Simulation summary

When an In atom (neighbours O at 2.05, 2.07, 2.11, 2.15 and 2.17 Å; nearest metal Zn at 3.05 Å; 3.72 Å from the defect) at interstitial H (charge 0; as H on metal; nearest metals Zn at 1.8 Å, In at 2.7 Å, In at 3.0 Å, Zn at 3.4 Å and Zn at 3.5 Å) in InGaZnO₄ (amorphous, low density, 5.24 g/cm³) is calculated with HSE06 on r2SCAN geometries (remark: a learned potential made the glass; this method's Ga and In couplings were 30 to 70% too small in two measured radicals; the isotropic part lacks core polarization; this form is never the stable one in HSE06), the ¹¹⁵In hyperfine tensor average (A_xx + A_yy + A_zz)/3 is -29.3 MHz, the principal ¹¹⁵In hyperfine coupling constant of least magnitude is -28.9 MHz, the ¹¹⁵In hyperfine coupling tensor principal component (intermediate in magnitude) is -29.1 MHz and the ¹¹⁵In hyperfine coupling tensor principal component (largest in magnitude) is -30.0 MHz.